Calculated properties

## Rh_Pd in free-standing monolayer penta-PdS2
DFT-HSE06 results
remark: a hybrid suits the metal reservoir poorly; not checked against measurements
formation energy when neutral (from fcc Rh and fcc Pd): 0.35 eV

## ZrO2 (Pca2₁) doped with Ge at 3.12% of the cation sublattice, at zero stress, single quasirandom Zr31GeO64 supercell without domain walls, tensor axes: 1 long axis, 3 along P (P = 0 in fluorite)
DFT (LDA) results
remark: not checked against measurements
C11: 379 GPa
C22: 386 GPa
C33: 377 GPa
C23: 133 GPa
C13: 123 GPa
C12: 154 GPa

## a-InGaZnO4 at a low density of 5.24 g/cm³, O atom (of a hydroxyl; neighbours Ga at 2.02 Å (which has 5 O), In at 2.06 Å (5 O); H at 0.981 Å; 0.98 Å from the defect) at interstitial H (charge +1; as a hydroxyl; nearest metals Ga at 2.5 Å, Ga at 2.6 Å, Zn at 2.6 Å, In at 2.7 Å and Ga at 2.9 Å), 1 eV broadening applied, energy calibrant: measured ZnO peak
r²SCAN with a full core hole results
remark: such values missed their lab check; a learned potential made the glass
E_onset (O K-edge, σ = 0.25 Mb): 532.68 eV
spectral centroid Ec of the oxygen K-edge absorption in the range 528 to 548 eV: 539.75 eV
O K-edge XAS peak position (only peak): 540.0 eV

## CdTe (space group F-43m), O on Te's site at the perfect screw dislocation, Burgers vector 1/2⟨110⟩, line along ⟨110⟩, core structure: shuffle set, in the middle of a six-membered ring, one defect per 18.5 Å of line
DFT-r2SCAN results
shortest bond length of O at the dislocation core in the 0 charge state: 2.11 Å
net atomic charge of O at the dislocation core from Löwdin population analysis, charge state 0: -1.24 e
distance from the dislocation core center to the most stable site, q = 0: 2.3 Å
ΔV/V (Voronoi) of its most favorable site in the clean core (q = 0): -1.4 %